| compound | space group | theory | shear modulus of elasticity [GPa] | Young's modulus (Y) [GPa] |
|---|---|---|---|---|
| Na3La9Gd4Ru4I20 | P1 | DFT (r2SCAN) | 10 | 26 |
| HgSc5Cr5F30 | P1 | r2SCAN+U | 34 | 70 |
| Fe<sub>2</sub>Co<sub>12</sub>P<sub>7</sub> | P-6, hexagonal | DFT (r2SCAN) | 79 | 211 |
| AgSbTe | P3m1, trigonal | r2SCAN+rVV10 | 13 | 36 |